Calculated properties

| Formula | Symmetry | Case | Method | Remark | Defect formation enthalpy ΔH$_{f}$ [eV] |
|---|---|---|---|---|---|
| Sn2Si5C6Ge | P1 | neutral Ge interstitial, 28-atom cell, from the pure elements | DFT (LDA) | doubtful: it includes the strain energy of another functional's geometry | 4.90 |
| Sb$_{6}$STe$_{8}$ | Cm | V$_{\mathrm{Te}}$ (q = 0) (site 5 of 5), supercell size: 30 atoms, reference: pure elements | HSE06+D3(BJ) | doubtful: it includes the strain energy of another functional's geometry | 1.86 |
| Ca$_{2}$Pt$_{3}$PdSi$_{4}$ | C222 | Pt$_{\mathrm{i}}$ (q = 0), supercell size: 30 atoms, reference: pure elements | DFT-r2SCAN | doubtful | 1.07 |
| In3N2P | R3 | neutral N-on-P antisite (site 2 of 2), 24-atom cell, from the pure elements | DFT-HSE06 | doubtful: it includes the strain energy of another functional's geometry | 0.24 |
| MgScAlO$_{4}$ | Imma | F$_{\mathrm{i}}$ (q = 0), supercell size: 28 atoms, reference: pure elements | vdW-DF-cx | doubtful: it includes the strain energy of another functional's geometry | 0.78 |
| MgNb$_{2}$O$_{6}$ | P2$_{1}$/c | O$_{\mathrm{i}}$ (q = 0), supercell size: 36 atoms, reference: pure elements | BLYP | doubtful: it includes the strain energy of another functional's geometry | 2.14 |
| ScIr$_{2}$Ga$_{4}$ | R$\bar{3}$m | Ir$_{\mathrm{Ga}}$ (q = 0) (10-fold site), supercell size: 49 atoms, reference: pure elements | DFT (LDA) | doubtful: it includes the strain energy of another functional's geometry | 0.97 |
| CrNi3Te4 | P-43m | neutral Cr-on-Te antisite, 32-atom cell, from the pure elements | DFT-PBEsol | - | 3.82 |
| Zr$_{2}$Co$_{2}$Au | P4/mbm | V$_{\mathrm{Zr}}$ (q = 0), supercell size: 30 atoms, reference: pure elements | DFT-PBEsol | - | 3.72 |
| Sr4SbBr5 | C2/m | neutral Sb-on-Br antisite (site 2 of 3), 30-atom cell, from the pure elements | DFT-r2SCAN | - | 3.95 |
| NbW4S8Se2 | Cm | neutral S vacancy (site 1 of 8), 30-atom cell, from the pure elements | r²SCAN+rVV10 | - | 3.54 |
| Zn$_{2}$CdTe$_{3}$ | Cmc2$_{1}$ | Cd$_{\mathrm{Zn}}$ (q = 0), supercell size: 36 atoms, reference: pure elements | DFT-r2SCAN | - | 0.08 |